DD-PBE0 on r2SCAN+rVV10 geometries gives Sn-substituted anatase TiO₂ (7 Sn on Ti sites per 8 formula units) (one quasi-random cell, stress-free, space group P-42m) (remark: not checked against measurements) a theoretical band gap Eg of 4.26 eV.